| crystal | case | theory | ¹⁷O isotropic hyperfine coupling constant [MHz] | ¹⁷O anisotropic HFCC A_aniso (A∥ = A_iso + 2A_aniso) [MHz] | nuclear quadrupole coupling constant of ¹⁷O [MHz] | quadrupole asymmetry parameter | net unpaired spin inside the atomic Voronoi polyhedron [electrons] | spin-up minus spin-down s occupation in the atom's PAW sphere [electrons] |
|---|---|---|---|---|---|---|---|---|
| α-quartz silicon dioxide | pair made of a N atom occupying an O lattice site and a Ge atom occupying a Si lattice site (N_O–Ge_Si), charge 0, spin 1/2, about C1 symmetry, nucleus: O with 1 Si at 1.61 Å and 1 Ge at 1.73 Å, 2.84 Å from the atom with the most spin | hybrid DFT (HSE06) | -8.50 | -3.37 | -6.48 | 0.34 | 0.017 | 0.001 |